Simulation summary

Formula & Symmetry & Case & Method & E_vac − E_VBM [eV] \\
\hline
Si2CSn(100) surface & Fmm2, no. 42 & d_slab = 9.2 Å & vdW-DF2 & 5.12 \\